Relaxed structures from a DFT study of randomly placed Pd atoms on Rh sites in Rh (Fm-3m); 25.0 per 100 lattice sites

They can include metastable forms, forms that only their symmetry keeps from distorting, and reference structures, such as a clean host or a free molecule. Many lattices were held, and may come from another functional. Learned potentials proposed many of the starting structures, and made any amorphous part.

A periodic cell (52 Pd and 156 Rh atoms), relaxed in PBEsol with the lattice free:
208
Lattice="3.8036 -9.4945 9.4955 3.7981 -7.6066 -11.4034 13.2981 5.6975 0.0065" pbc="T T T"
Rh 5.675 -7.622 -9.502
Pd 7.596 -5.721 -9.498
Rh 11.38 -5.649 -9.497
Rh 9.521 -3.79 -9.484
Rh 13.303 -3.795 -9.504
Rh 17.094 -3.799 -9.487
Rh 15.212 -1.924 -9.497
Rh 5.698 -9.498 -7.608
Rh 9.473 -9.531 -7.625
Rh 3.785 -7.61 -7.608
Rh 7.597 -7.629 -7.603
Pd 11.404 -7.61 -7.623
Rh 5.669 -5.707 -7.606
Rh 9.503 -5.692 -7.626
Rh 13.327 -5.667 -7.604
Rh 17.099 -5.678 -7.599
Rh 7.61 -3.807 -7.627
Rh 11.401 -3.789 -7.606
Rh 15.206 -3.806 -7.607
Rh 13.305 -1.917 -7.59
Rh 15.203 -0.017 -7.586
Rh 5.715 -11.378 -5.727
Rh 9.49 -11.436 -5.715
Rh 7.591 -9.518 -5.741
Pd 11.41 -9.515 -5.721
Rh 5.667 -7.633 -5.748
Rh 9.486 -7.613 -5.733
Rh 13.346 -7.617 -5.711
Pd 17.09 -7.597 -5.708
Rh 3.782 -5.718 -5.747
Pd 7.606 -5.687 -5.726
Pd 11.396 -5.708 -5.719
Rh 15.201 -5.687 -5.724
Rh 5.681 -3.794 -5.715
Rh 9.5 -3.785 -5.714
Rh 13.328 -3.77 -5.743
Rh 17.095 -3.815 -5.701
Pd 7.609 -1.891 -5.708
Rh 11.396 -1.894 -5.721
Rh 15.199 -1.898 -5.704
Rh 13.293 -0.008 -5.704
Rh 15.194 1.864 -5.693
Rh 5.685 -9.531 -3.859
Rh 3.787 -7.597 -3.868
Rh 9.487 -13.3 -3.828
Rh 7.579 -11.418 -3.831
Rh 11.441 -11.425 -3.817
Rh 15.196 -11.426 -3.803
Rh 17.1 -9.553 -3.819
Pd 9.509 -9.525 -3.813
Rh 13.295 -9.501 -3.802
Pd 7.601 -7.615 -3.832
Rh 11.391 -7.622 -3.814
Rh 15.196 -7.613 -3.824
Pd 18.993 -7.608 -3.803
Pd 5.677 -5.695 -3.834
Rh 9.503 -5.711 -3.809
Pd 13.316 -5.705 -3.811
Rh 17.078 -5.674 -3.818
Pd 3.781 -3.79 -3.804
Rh 7.631 -3.763 -3.819
Pd 11.4 -3.777 -3.809
Rh 15.189 -3.801 -3.835
Rh 5.695 -1.88 -3.803
Rh 9.491 -1.883 -3.819
Rh 13.32 -1.896 -3.836
Rh 7.598 0.019 -3.795
Rh 11.416 -0.006 -3.841
Rh 15.186 -0.002 -3.813
Rh 13.315 1.885 -3.784
Rh 9.476 -15.205 -1.922
Rh 7.592 -13.328 -1.906
Pd 11.417 -13.318 -1.914
Rh 15.191 -13.302 -1.908
Rh 5.699 -11.404 -1.906
Pd 9.519 -11.431 -1.908
Rh 13.292 -11.408 -1.903
Rh 17.111 -11.431 -1.913
Pd 7.569 -9.51 -1.913
Rh 11.454 -9.491 -1.913
Pd 15.196 -9.531 -1.907
Rh 19.03 -9.542 -1.899
Pd 5.667 -7.59 -1.908
Rh 9.539 -7.606 -1.904
Rh 13.319 -7.639 -1.908
Pd 17.093 -7.606 -1.913
Rh 3.784 -5.712 -1.898
Pd 7.621 -5.692 -1.896
Pd 11.387 -5.71 -1.914
Rh 15.194 -5.725 -1.914
Rh 1.877 -3.796 -1.916
Pd 5.706 -3.794 -1.896
Rh 9.45 -3.776 -1.904
Rh 13.348 -3.779 -1.916
Pd 17.103 -3.816 -1.913
Rh 3.762 -1.855 -1.906
Rh 7.613 -1.913 -1.939
Pd 11.409 -1.883 -1.908
Pd 15.207 -1.882 -1.915
Rh 5.703 0.006 -1.924
Pd 9.496 0.015 -1.896
Rh 13.289 0.017 -1.899
Pd 11.399 1.905 -1.896
Rh 13.313 3.792 -1.881
Rh 7.6 -15.208 -0.008
Rh 9.484 -13.336 0.009
Pd 7.582 -11.419 0.001
Rh 11.448 -11.416 0.014
Rh 15.195 -11.438 0.008
Rh 5.666 -9.512 0.033
Pd 9.516 -9.505 0.001
Rh 13.292 -9.501 0.008
Pd 17.107 -9.533 0.007
Rh 3.834 -7.572 0.049
Pd 7.597 -7.6 0.027
Rh 11.386 -7.633 0.001
Rh 15.195 -7.609 0.022
Rh 19.006 -7.631 -0.005
Rh 5.679 -5.683 0.046
Rh 9.5 -5.711 0.022
Pd 13.299 -5.735 -0.018
Rh 17.107 -5.74 0.008
Pd 3.781 -3.784 0.01
Rh 7.629 -3.803 0.043
Pd 11.398 -3.794 -0.011
Pd 15.205 -3.799 0.005
Rh 1.896 -1.881 0.007
Pd 5.703 -1.888 0.007
Rh 9.484 -1.916 0.015
Rh 13.284 -1.888 0.011
Rh 3.795 0.006 -0.007
Pd 7.598 0.01 0.006
Rh 11.418 0.01 0.021
Pd 15.193 0.006 0.017
Rh 5.717 1.887 -0.017
Rh 13.301 1.945 0.007
Rh 9.493 1.953 0.017
Rh 11.398 3.817 0.016
Rh 13.297 5.685 0.009
Rh 7.591 -13.352 1.909
Pd 5.694 -11.42 1.907
Pd 9.503 -11.407 1.899
Rh 13.322 -11.39 1.879
Rh 7.588 -9.484 1.935
Rh 11.436 -9.47 1.9
Rh 15.187 -9.502 1.908
Rh 17.102 -7.651 1.892
Rh 5.688 -7.597 1.901
Rh 9.516 -7.613 1.93
Rh 13.308 -7.642 1.916
Rh 3.806 -5.683 1.926
Rh 7.62 -5.674 1.904
Pd 11.393 -5.726 1.925
Pd 15.2 -5.729 1.933
Rh 5.711 -3.808 1.916
Rh 9.492 -3.78 1.918
Pd 13.289 -3.793 1.932
Rh 17.105 -3.781 1.895
Rh 1.888 -3.747 1.929
Rh 3.785 -1.87 1.925
Rh 7.603 -1.939 1.922
Rh 11.371 -1.894 1.899
Rh 15.224 -1.905 1.914
Rh 5.688 -0.002 1.914
Pd 9.512 0.02 1.897
Pd 13.298 0.011 1.916
Rh 11.405 1.943 1.89
Rh 7.604 -11.378 3.806
Rh 5.732 -9.515 3.797
Rh 9.502 -9.482 3.814
Rh 13.32 -9.48 3.804
Pd 3.797 -7.598 3.805
Pd 7.599 -7.576 3.808
Rh 11.401 -7.618 3.821
Rh 15.197 -7.633 3.835
Rh 5.701 -5.65 3.789
Rh 9.502 -5.696 3.818
Pd 17.1 -5.715 3.822
Rh 3.801 -3.795 3.783
Rh 7.604 -3.819 3.788
Rh 11.372 -3.807 3.837
Rh 15.188 -3.803 3.823
Rh 9.543 -1.926 3.798
Pd 13.293 -1.898 3.825
Rh 11.37 0.026 3.806
Rh 15.23 0.035 3.806
Rh 13.295 -5.709 3.854
Rh 5.715 -11.388 5.71
Rh 7.613 -9.517 5.722
Pd 5.708 -7.585 5.719
Rh 9.506 -7.599 5.72
Rh 13.279 -7.579 5.682
Rh 3.792 -5.669 5.703
Rh 7.623 -5.661 5.718
Rh 11.396 -5.698 5.702
Rh 15.174 -5.704 5.705
Rh 9.511 -3.815 5.701
Rh 13.3 -3.811 5.724
Pd 17.103 -3.815 5.73
Rh 11.36 -1.924 5.729
Rh 15.213 -1.92 5.725
Rh 5.707 -9.502 7.641
Rh 3.801 -7.598 7.626
Rh 7.613 -7.611 7.6
Rh 11.388 -7.561 7.587
Rh 9.521 -5.697 7.584
Rh 13.293 -5.688 7.602
Rh 15.188 -3.804 7.621

A periodic cell (52 Pd and 156 Rh atoms), relaxed in PBEsol with the lattice free:
208
Lattice="3.8002 -7.6002 -11.4017 -11.3986 3.7999 -7.6002 7.5983 11.3982 -3.7998" pbc="T T T"
Pd -1.917 3.8 -20.92
Rh 0.021 5.707 -20.917
Pd -7.594 -3.791 -18.998
Pd -5.711 -1.884 -18.985
Rh -3.79 0.049 -18.981
Pd -1.914 1.899 -18.981
Rh -3.839 3.803 -18.971
Pd 0.016 3.788 -18.982
Pd -1.916 5.704 -18.996
Rh 1.896 5.715 -19.031
Rh 0.005 7.623 -19.02
Rh -5.733 -3.821 -17.073
Rh -7.604 -1.889 -17.066
Pd -3.808 -1.881 -17.09
Rh -5.73 0.031 -17.1
Rh -1.907 0.021 -17.068
Rh 1.944 0.014 -17.082
Rh -3.841 1.885 -17.094
Rh 0.02 1.884 -17.066
Rh 3.807 1.881 -17.103
Rh -1.915 3.806 -17.078
Pd 1.922 3.788 -17.072
Pd 5.696 3.809 -17.086
Rh -3.821 5.701 -17.086
Pd 0.013 5.72 -17.086
Pd 3.788 5.698 -17.087
Rh -1.898 7.619 -17.088
Rh 1.888 7.624 -17.077
Rh 0.019 9.495 -17.105
Pd -3.803 -3.787 -15.202
Pd 0.017 -3.811 -15.194
Rh -5.732 -1.888 -15.182
Rh 1.956 -1.895 -15.214
Rh -1.912 -1.85 -15.202
Rh -7.594 -0.002 -15.175
Rh -3.83 -0.011 -15.194
Rh 0.011 0.002 -15.216
Rh 3.798 0.017 -15.202
Rh -5.731 1.876 -15.214
Pd -1.895 1.891 -15.192
Rh 1.9 1.878 -15.198
Rh 5.696 1.874 -15.187
Pd -3.822 3.804 -15.205
Rh -0.017 3.799 -15.19
Rh 3.81 3.782 -15.164
Rh 7.597 3.808 -15.169
Rh -1.911 5.71 -15.201
Rh 1.907 5.722 -15.163
Rh -3.818 7.577 -15.2
Rh 0.008 7.588 -15.197
Rh 3.779 7.615 -15.176
Pd -1.899 9.503 -15.212
Rh 1.904 9.509 -15.212
Rh 5.711 5.704 -15.148
Rh 0.012 -5.675 -13.262
Pd -1.904 -3.798 -13.281
Rh 1.93 -3.808 -13.27
Rh -3.808 -1.868 -13.287
Pd 0.02 -1.89 -13.293
Rh 3.778 -1.896 -13.284
Rh -5.712 -0.009 -13.3
Rh -1.89 -0.036 -13.279
Pd 1.92 0.021 -13.283
Rh 5.694 0.003 -13.289
Rh -7.566 1.896 -13.318
Pd -3.814 1.898 -13.289
Rh -0.006 1.885 -13.293
Rh 3.834 1.899 -13.296
Rh 7.561 1.897 -13.322
Rh -5.715 3.802 -13.292
Rh -1.865 3.84 -13.297
Pd 1.899 3.78 -13.304
Rh 5.678 3.784 -13.336
Rh 9.496 3.81 -13.316
Rh -3.81 5.685 -13.31
Rh -0.01 5.704 -13.325
Rh 3.8 5.713 -13.31
Rh 7.599 5.705 -13.316
Rh -5.694 7.615 -13.307
Rh -1.917 7.565 -13.324
Rh 1.921 7.582 -13.31
Rh 5.703 7.628 -13.326
Rh -3.799 9.496 -13.299
Pd 0.011 9.501 -13.309
Rh 3.791 9.493 -13.306
Rh -1.918 11.396 -13.302
Rh 1.899 -5.681 -11.385
Rh 0.005 -3.806 -11.379
Rh 3.782 -3.781 -11.387
Rh -1.908 -1.888 -11.376
Rh 1.923 -1.89 -11.376
Rh 5.699 -1.886 -11.396
Rh -7.572 0.016 -11.413
Rh -3.825 -0.026 -11.401
Rh 0.021 0.004 -11.38
Rh 3.825 0.009 -11.384
Pd -9.5 1.883 -11.433
Rh -5.706 1.899 -11.38
Pd -1.894 1.91 -11.403
Rh 1.895 1.906 -11.357
Rh 5.694 1.892 -11.397
Rh -7.595 3.781 -11.41
Rh -3.807 3.833 -11.407
Rh 0.003 3.816 -11.399
Rh 3.804 3.764 -11.408
Pd 7.585 3.805 -11.407
Rh -5.68 5.686 -11.403
Rh -1.891 5.664 -11.402
Rh 1.901 5.676 -11.422
Pd 5.69 5.709 -11.418
Rh 9.506 5.693 -11.387
Pd -3.791 7.576 -11.405
Pd -0.006 7.587 -11.419
Rh 3.796 7.623 -11.43
Rh 7.601 7.607 -11.395
Rh -5.736 9.48 -11.411
Rh -1.929 9.502 -11.433
Rh 1.96 9.514 -11.424
Rh -3.757 11.404 -11.39
Pd 0.009 11.401 -11.411
Rh -1.886 13.286 -11.404
Pd 1.901 -3.791 -9.482
Rh 0.002 -1.9 -9.503
Rh 3.808 -1.886 -9.492
Rh -5.658 0.004 -9.528
Pd -1.897 0.004 -9.49
Rh 1.899 -0.018 -9.509
Rh 5.674 -0.008 -9.511
Rh -7.606 1.898 -9.549
Rh -3.805 1.915 -9.512
Rh 0.015 1.912 -9.503
Rh 3.81 1.905 -9.512
Rh -9.488 3.806 -9.525
Rh -5.669 3.789 -9.544
Rh -1.898 3.799 -9.493
Rh 1.884 3.804 -9.519
Rh 5.701 3.768 -9.482
Pd -7.607 5.701 -9.528
Rh -3.783 5.665 -9.511
Rh -0.009 5.668 -9.483
Pd 3.799 5.681 -9.511
Rh 7.595 5.7 -9.5
Rh -5.743 7.599 -9.536
Rh -1.872 7.559 -9.499
Pd 1.891 7.587 -9.505
Rh 5.728 7.608 -9.524
Pd -3.779 9.487 -9.523
Pd -0.018 9.498 -9.505
Rh 3.79 9.499 -9.549
Rh -1.908 11.422 -9.496
Rh 1.921 11.385 -9.481
Rh -0.02 13.287 -9.465
Rh -1.891 -1.916 -7.586
Rh 1.903 -1.88 -7.584
Rh -3.797 -0.006 -7.588
Rh -0.002 -0.005 -7.591
Rh 3.818 -0.027 -7.613
Pd -5.69 1.9 -7.607
Rh -1.891 1.912 -7.594
Pd 1.9 1.904 -7.617
Rh 5.687 1.91 -7.615
Pd -7.609 3.773 -7.597
Rh -3.772 3.789 -7.608
Rh -0.01 3.808 -7.608
Rh 3.823 3.816 -7.609
Pd -5.696 5.696 -7.606
Rh -1.876 5.673 -7.61
Rh 1.872 5.655 -7.568
Rh 5.73 5.678 -7.612
Pd -3.778 7.595 -7.61
Rh -0.019 7.578 -7.577
Pd 3.793 7.584 -7.594
Rh 7.59 7.559 -7.638
Rh -1.87 9.485 -7.58
Rh 1.895 9.496 -7.591
Pd 5.69 9.489 -7.634
Rh -0.003 11.397 -7.641
Pd 3.808 11.407 -7.612
Rh -1.895 0.021 -5.755
Rh 1.904 -3.807 -5.733
Rh 0.005 -1.916 -5.747
Rh 1.897 -0.014 -5.726
Rh -3.782 1.91 -5.722
Rh 0.004 1.918 -5.716
Pd 3.806 1.894 -5.705
Rh -5.684 3.771 -5.677
Rh -1.869 3.78 -5.717
Rh 1.892 3.812 -5.696
Pd -3.78 5.698 -5.685
Rh -0.007 5.697 -5.71
Rh 3.789 5.664 -5.703
Rh 1.884 7.625 -5.708
Pd 5.694 7.584 -5.674
Rh 3.769 9.487 -5.655
Pd 7.601 9.483 -5.693
Pd 5.677 11.403 -5.679
Pd -0.004 0.014 -3.823
Rh -5.695 1.887 -3.84
Rh -1.887 1.925 -3.817
Rh 1.885 1.897 -3.835
Rh -0.041 3.785 -3.819
Rh 3.812 3.799 -3.83
Pd 1.883 5.708 -3.811
Rh 3.775 7.601 -3.799
Rh 5.659 9.493 -3.761
Rh -0.007 1.926 -1.918
Pd 1.885 3.812 -1.906
Rh 3.79 5.698 -1.905

A periodic cell (52 Pd and 156 Rh atoms), relaxed in PBEsol with the lattice free:
208
Lattice="0.0006 7.6001 11.4007 -0.0009 -11.4023 7.6018 15.1989 0.0013 0" pbc="T T T"
Rh 0.007 0.008 0.02
Rh 7.595 0.014 0.045
Rh 11.42 0.007 0.027
Rh 3.795 -1.907 1.885
Rh 7.607 -1.934 1.871
Pd 11.407 -1.902 1.898
Rh 15.175 -1.907 1.866
Rh 1.913 0.007 1.88
Pd 5.687 -0.009 1.91
Rh 9.494 0.03 1.888
Rh 13.299 0.005 1.905
Rh 9.538 -5.668 3.802
Pd 13.308 -5.692 3.808
Rh 1.897 -5.647 3.815
Rh 0.001 -3.822 3.784
Rh 3.795 -3.807 3.804
Rh 7.603 -3.776 3.8
Rh 11.41 -3.813 3.809
Pd 1.903 -1.922 3.77
Rh 5.678 -1.935 3.813
Pd 9.514 -1.891 3.8
Rh 13.287 -1.924 3.795
Rh 3.808 -0.002 3.82
Pd 7.593 -0.006 3.82
Rh 11.415 0.03 3.819
Pd 15.187 0.017 3.787
Rh 1.915 1.911 3.804
Rh 5.695 1.931 3.83
Rh 9.513 1.891 3.818
Rh 13.277 1.901 3.802
Rh 1.887 -7.611 5.706
Pd 5.668 -7.617 5.704
Rh 9.556 -7.605 5.684
Rh 13.297 -7.6 5.72
Rh 0.018 -5.689 5.735
Rh 3.772 -5.664 5.714
Pd 7.603 -5.681 5.693
Rh 11.404 -5.687 5.704
Rh 1.911 -3.819 5.719
Rh 5.669 -3.782 5.711
Rh 9.536 -3.77 5.678
Rh 13.291 -3.802 5.722
Rh 3.819 -1.928 5.699
Rh 7.589 -1.923 5.696
Rh 11.422 -1.903 5.71
Pd 15.189 -1.931 5.699
Pd 1.915 0 5.699
Rh 5.676 0.001 5.679
Rh 9.527 0.01 5.716
Rh 13.264 -0.003 5.687
Rh 3.825 1.942 5.663
Rh 7.601 1.926 5.701
Rh 11.387 1.894 5.678
Rh 15.186 1.933 5.681
Rh 1.864 -9.51 7.587
Rh 5.711 -9.518 7.608
Pd 9.52 -9.491 7.593
Pd 13.309 -9.494 7.609
Rh 0.025 -7.59 7.597
Pd 3.785 -7.602 7.603
Pd 7.584 -7.6 7.604
Rh 11.435 -7.589 7.585
Rh 1.889 -5.69 7.608
Rh 5.666 -5.684 7.618
Pd 9.526 -5.699 7.607
Rh 13.296 -5.72 7.58
Rh 0.011 -3.821 7.607
Rh 3.79 -3.805 7.596
Pd 7.607 -3.79 7.609
Rh 11.394 -3.8 7.576
Rh 1.913 -1.96 7.611
Rh 5.69 -1.901 7.588
Rh 9.512 -1.902 7.585
Rh 13.284 -1.904 7.586
Pd 3.816 -0.005 7.598
Pd 7.581 -0.003 7.587
Rh 11.389 0.006 7.59
Pd 15.194 -0.009 7.606
Pd 1.906 1.931 7.598
Rh 5.669 1.921 7.566
Rh 9.513 1.897 7.587
Pd 13.302 1.899 7.594
Rh 3.812 3.82 7.565
Rh 7.611 3.786 7.55
Pd 11.404 3.796 7.594
Rh 15.179 3.812 7.564
Rh 0.018 -9.496 9.486
Pd 3.791 -9.489 9.509
Rh 7.582 -9.505 9.535
Rh 11.422 -9.516 9.531
Rh 1.881 -7.579 9.507
Rh 5.716 -7.584 9.527
Pd 9.517 -7.604 9.53
Rh 13.285 -7.583 9.497
Rh 0.015 -5.703 9.491
Rh 3.784 -5.705 9.519
Rh 11.422 -5.7 9.521
Rh 1.902 -3.799 9.508
Pd 5.686 -3.803 9.513
Rh 9.499 -3.83 9.527
Pd 13.311 -3.818 9.494
Rh 3.8 -1.93 9.513
Rh 7.601 -1.89 9.494
Pd 11.403 -1.904 9.497
Rh 15.194 -1.938 9.492
Pd 1.91 -0.002 9.525
Rh 5.652 -0.017 9.515
Rh 9.525 0.002 9.471
Rh 13.294 -0.001 9.508
Rh 3.836 1.903 9.536
Pd 7.582 1.913 9.491
Rh 11.394 1.901 9.512
Rh 15.177 1.94 9.535
Pd 1.912 3.808 9.508
Pd 5.674 3.809 9.496
Rh 9.495 3.808 9.491
Rh 13.327 3.796 9.524
Pd 0.009 5.715 9.505
Rh 3.781 5.715 9.501
Pd 7.594 5.683 9.504
Pd 11.413 5.695 9.51
Rh 7.582 -5.7 9.553
Pd 0.006 -7.596 11.39
Rh 3.794 -7.578 11.405
Rh 7.58 -7.615 11.414
Rh 11.418 -7.623 11.416
Rh 1.915 -5.688 11.407
Rh 5.694 -5.715 11.419
Rh 9.492 -5.705 11.394
Rh 13.296 -5.708 11.396
Rh 0.015 -3.802 11.411
Rh 3.782 -3.809 11.419
Rh 7.578 -3.806 11.4
Rh 11.423 -3.834 11.387
Rh 1.908 -1.948 11.401
Rh 5.679 -1.922 11.408
Pd 9.501 -1.901 11.392
Rh 13.315 -1.901 11.404
Rh 3.826 -0.013 11.407
Pd 7.57 -0.011 11.399
Rh 11.448 0.03 11.384
Pd 15.188 0.001 11.406
Rh 1.915 1.932 11.414
Rh 5.674 1.905 11.443
Pd 9.507 1.908 11.392
Rh 13.279 1.92 11.404
Rh 3.797 3.806 11.43
Rh 7.603 3.809 11.436
Rh 11.413 3.793 11.392
Rh 15.18 3.786 11.425
Rh 1.914 5.719 11.434
Rh 5.679 5.688 11.432
Rh 9.494 5.69 11.444
Rh 13.318 5.712 11.416
Rh 1.915 -7.577 13.3
Rh 5.693 -7.589 13.302
Rh 9.47 -7.613 13.279
Rh 13.322 -7.594 13.278
Rh 3.794 -5.69 13.296
Rh 7.584 -5.717 13.305
Pd 11.409 -5.702 13.308
Rh 15.196 -5.678 13.313
Rh 1.897 -3.796 13.293
Rh 5.691 -3.811 13.3
Pd 9.49 -3.817 13.306
Rh 13.324 -3.809 13.286
Rh 3.799 -1.936 13.289
Rh 7.543 -1.932 13.301
Pd 11.438 -1.909 13.301
Rh 15.173 -1.947 13.3
Pd 1.901 -0.01 13.283
Rh 5.67 -0.026 13.277
Pd 9.516 0.014 13.303
Rh 13.293 0 13.292
Rh 3.791 1.927 13.277
Rh 11.424 1.929 13.299
Rh 15.196 1.942 13.291
Rh 7.584 1.951 13.301
Rh 1.899 3.784 13.274
Rh 5.693 3.829 13.278
Rh 9.492 3.783 13.299
Rh 13.309 3.807 13.293
Rh 1.911 -5.693 15.171
Rh 5.673 -5.701 15.156
Rh 9.459 -5.717 15.188
Rh 13.34 -5.689 15.194
Rh 0.007 -3.785 15.187
Rh 3.771 -3.798 15.179
Rh 7.562 -3.805 15.171
Rh 11.456 -3.814 15.217
Rh 1.89 -1.947 15.207
Rh 5.69 -1.931 15.176
Pd 9.503 -1.908 15.215
Rh 13.309 -1.904 15.226
Pd 0.01 -0.002 15.204
Pd 3.772 -0.009 15.2
Pd 7.591 0.002 15.184
Rh 11.431 0.023 15.227
Pd 5.679 1.925 15.181
Rh 1.924 -3.802 17.104
Pd 5.686 -3.812 17.109
Pd 9.498 -3.816 17.107
Rh 13.298 -3.794 17.104
Rh 0.013 -1.932 17.098
Rh 3.766 -1.937 17.102
Rh 7.573 -1.921 17.1
Rh 11.444 -1.909 17.082
Rh 3.773 -3.799 18.992
